Simulation summary

[PBEsol] Si-substituted Pbca ZrO2 (antipolar orthorhombic), Si/(all cations) = 6.25%, epitaxial constraint: polar phase (111), biaxial strain 0%, orientation of lowest energy for this phase, 1 SQS, Zr30Si2O64 (remark: not checked against measurements): shortest lattice parameter of the pseudocubic cell = 5.025 Å, middle pseudocubic lattice parameter = 5.059 Å, longest pseudocubic lattice parameter = 5.229 Å
[r2SCAN on r2SCAN+rVV10 geometries] clean (0001) face of Al2O3 in the alpha phase, Cl atom (bonded to Si; one of 4 alike) of intact adsorbed Si2Cl6, adsorbed at an areal density of 0.73/nm² (remark: at best metastable, as a reacted form is lower): ground-state q_Bader(Cl) = -0.71 e, final-state Bader charge of Cl, including the core-hole charge = 0.01 e, increase in the adsorbate's Bader electron population with the core hole (an overestimate of the charge transfer) = 0.09, spread of initial-state Cl 2p3/2 binding-energy shifts over like sites (maximum minus minimum) = 0.06 eV
[rev-vdW-DF2] the reaction HCl* → Cl* + H* on Al/Sc-terminated Al3Sc(111) (remark: this method missed its lab check; the path may rise further; probably too high; only an estimate, as no saddle converged): activation energy (E_a) relative to the adsorbed reactant state = 0.00 eV, E_TS − E(gas-phase reactant) = -0.36 eV
[HSE06-D3(BJ)//r2SCAN+rVV10] dehydrated a-SiO2 (1.4 free OH nm⁻², strained and exposed Si), tetrakis(ethylmethylamido)hafnium adsorbed, 1.45 nm² surface unit cell (remark: not checked against measurements; one patch of a glass that a learned potential made; the slab has a lower form): molecular adsorption energy (negative if bound) = -3.75 eV
[HISS] diamond-cubic Ge in Fd-3m, vacancy of Ge, net spin 2 μB at charge -2 and 1 μB at charge -3 (remark: the spin is unsure; such barriers missed their lab check, and real ones can be far lower): Marcus barrier height for electron trapping at the defect with charge -2 = 0.08 eV, ΔE_b for h⁺ capture (Marcus), initial charge state -3 = 1.18 eV
[HSE06 (partly with r2SCAN force constants) + T-matrix and Boltzmann transport] monoclinic hafnium oxide, Sc substituting for Hf, defect charge -1, conc. 1E20 cm-3, w/o free-carrier scattering, directional avg. (remark: the same calculation in r2SCAN missed its lab check on dopants that give free carriers; the host's anharmonic force constants fit less well than usual): lattice thermal conductivity κ_L at 300 K in the mass-only approximation for defect scattering = 12.3 W/mK
[r2SCAN+rVV10//rev-vdW-DF2] RhCl(CO)2 on Rh(211) (remark: the same calculation in rev-vdW-DF2 missed its lab check on binding energies; some starts fell apart, so it may be short-lived; the slab's lower magnetic state isn't used): adsorption free energy in the harmonic approximation at 200 °C and 10 Pa = -3.58 eV, adsorption free energy in the harmonic approximation at 300 °C and 10 Pa = -3.31 eV, adsorption free energy in the harmonic approximation at 400 °C and 10 Pa = -3.04 eV
[LDA on r2SCAN+rVV10 geometries] a free-standing (001) film of 6 cation layers cut from polar orthorhombic (Pca21) HfO2, polar axis c, 1×2 cell, with 2 × (OH⁻ added on the positive face and H⁺ added on the negative face), doped with 2 Sm for Hf and 1 O vacancy per 52 Å² cell, dopants in the outermost cation layer at the polarization's negative face (remark: the same calculation in r2SCAN+rVV10 missed its lab check; the doped film is only metastable with the dopants in the middle): segregation energy from the film's middle (negative if favorable) = -0.366 eV per Sm
[r2SCAN] a-In-Zn-O (In:Zn = 5:1) containing an H_i defect, independent structural model 2 with 174 atoms (remark: a learned potential made the glass; the activation energy is too high, to judge by measurements): percolation barrier for migration, referenced to the deepest site, charge +1 = 1.13 eV
[r2SCAN] a-InGaZnO (In:Ga:Zn = 1:1:2), O atom (bonded to 1 In, 1 Ga and 1 Zn; 3.65 Å from the defect) at interstitial H (charge -1; as H on metal; nearest metals In at 1.8 Å, In at 2.0 Å, In at 2.9 Å, Zn at 3.0 Å and Zn at 3.0 Å) (remark: not checked against measurements; a learned potential made the glass; usually not the lowest form at this charge; includes a lasting rearrangement of the glass; without the cell's charged background, about 0.2 eV higher per unit of positive charge; with the core hole its sign may differ): initial-state oxygen 1s core-electron binding energy minus its mean value in the film without defects = -0.41 eV, initial-state O 1s core-level shift (CLS) from the same atom's binding energy in the pristine structure = 0.02 eV
[optB86b-vdW on r2SCAN geometries] TiTaN2 in I41/amd, Li on Ta's site, an ordered alloy (remark: not checked against measurements): defect formation energy of dissolved Li, chemical potentials fixed by bulk Li and bulk Ta = -0.88 eV
[transition-state theory on optB88-vdW//r2SCAN+rVV10] amorphous Si3N4, surface groups: 4.3 NH2/nm² + 4.3 NH/nm², SiHCl3 adsorbed, 1.16 nm² surface unit cell, gas-phase pressure of 10 Pa (remark: not checked against measurements; includes a surface proton's move; one patch of a glass that a learned potential made; the slab has a lower form): log10(θ) at adsorption-desorption equilibrium for the intact molecule, 250 °C, reactions ignored = -5.4
[LAK + Boltzmann transport with a constant mean free path] LaPt2Ge2 in P4/nmm, r2SCAN structure (remark: the same calculation in r2SCAN missed its lab check; so anisotropic that a polycrystal's value can lie far from the mean): low-field Hall coefficient R_0 for H ∥ a at T = 295 K = 1.30 ×10⁻¹⁰ m³/C, low-field ordinary R_H (295 K, H ∥ c) = -0.482 ×10⁻¹⁰ m³/C, direction-averaged ordinary low-field Hall coefficient R_H at 295 K (negative for electrons) = 0.707 ×10⁻¹⁰ m³/C
[r2SCAN] H at the hcp Ru Σ7 (21-30)[0001] symmetric tilt GB, one solute per 0.61 nm² of boundary area (remark: this method missed its lab check): E_seg,min (from a bulk Ru interstitial site, negative if bound) = -0.31 eV
[ωB97M-V//ωB97X-D3(BJ)] the gas-phase dissociation AlMe2Cl → AlMeCl + CH3 (remark: not checked against measurements): BDE at 0 K = 3.63 eV
[HSE06] wurtzite gallium nitride in P63mc, #186, Co at an interstitial site (remark: a lower state may be missing; this method missed its lab check on levels): ZPL (e⁻ capture at q = +2) = 2.08 eV, E_rel (e⁻ capture at q = +2) = 0.65 eV, ⟨ħω⟩ (e⁻ capture, initial q = +2) = 71 meV, Huang–Rhys factor (lower bound) for electron capture in the +2 charge state = 9.1, classical NMP barrier (e⁻ capture, initial charge state +2) = 0.79 eV, peak emission energy E_em for electron capture at charge +2 (if radiative) = 1.43 eV
[r2SCAN+rVV10] H-covered Si(001)-2×1, reaction Si3H8(g) + H* → SiH3* + Si2H6(g) (exchange with a surface group; the molecule's Si atom gives one of its own H atoms to the leaving group, and takes the surface's) at a surface Si atom, 2.36 nm² cell: transition-state interatomic distance of the Si–Si bond made in the reaction = 2.89 Å, TS bond distance Si-H, shorter of the two bonds formed in the reaction = 1.54 Å, TS bond distance Si-H, longer of the two bonds formed in the reaction = 2.06 Å, transition-state interatomic distance of the Si–Si bond broken in the reaction = 2.74 Å, TS bond length of the shorter of the two Si–H bonds that are cleaved = 1.52 Å, TS bond length of the longer of the two Si–H bonds that are cleaved = 1.91 Å
[G0W0 from r2SCAN + r2SCAN relaxation energies] polar orthorhombic zirconia, B substituting for Zr (remark: the host's gap may be too narrow; the carriers probably lie mostly on the host's atoms; not converged with the cell's size; not checked against measurements): double donor level (+1/+2) above E_v = 0.34 eV
[HSE06] O vacancy near the interface of HfO2 on SiO2 on Si(110), in HfO2 (amorphous), distance 4.8 Å to the first SiO2–HfO2 boundary, interface 2, site with 3-fold hafnium coordination (remark: one site in one model; not converged with the cell's size; a lower structure may be missing; this method missed its lab check): defect effective U parameter centered on charge state +1 = 0.32 eV
[CCSD(T)//ωB97X-D3(BJ)] gas-phase dissociation SnMe3I → SnMe2I + CH3 (remark: not checked against measurements): BDE at 0 K = 2.92 eV
[r2SCAN+rVV10] Cu2O(100) with 5.6 bridging OH per nm² (a model of copper's native oxide), carrying the product of O-H* + Ru(PhEt)(Et-chd) → O-Ru(PhEt)(Et-chd·H)*, H2 adsorbed, 1.43 nm² surface unit cell (remark: not checked against measurements): molecular adsorption energy (negative if bound) = -0.11 eV
[rev-vdW-DF2] reaction Ta(N(CH3)2)3(NH)* → Ta(HN(CH3)2)(N(CH3)2)2N* on N-terminated ε-TaN(10-11): length of the breaking N-H bond in the transition state = 1.28 Å, N···H distance in the TS geometry (bond making) = 1.32 Å, imaginary frequency of the transition state (magnitude, rigid slab) = 1434 cm⁻¹, net QTAIM charge on the adsorbate in the transition state = -0.62 e, zero-point energy correction to the forward activation energy = -0.11 eV
[HSE06 on r2SCAN geometries] amorphous In-Ga oxide (In:Ga = 1:5), Ga atom (bonded to 5 O; to 4 O without the defect; 3.32 Å from the defect) at an O vacancy holding one H (charge +1; as H on metal; the missing O was bonded to 3 Ga; nearest metals Ga at 2.0 Å, Ga at 2.2 Å, Ga at 2.7 Å, Ga at 3.0 Å and Ga at 3.3 Å) (remark: such values missed their lab check; a learned potential made the glass; includes a lasting rearrangement of the glass): ⁷¹Ga C_Q = 13.9 MHz
[r2SCAN] a-InGaZnO (In:Ga:Zn = 3:1:2), In atom (bonded to 5 O; 3.70 Å from the defect) at an O vacancy holding one H (charge +1; as H on metal; the missing O was bonded to 1 In, 1 Ga and 2 Zn; nearest metals Zn at 2.0 Å, Zn at 2.0 Å, In at 2.5 Å, Ga at 2.9 Å and Ga at 3.2 Å) (remark: such values missed their lab check, which had only other elements; a learned potential made the glass): ¹¹⁵In NMR quadrupolar coupling parameter C_Q = 225 MHz, EFG asymmetry parameter η = 0.58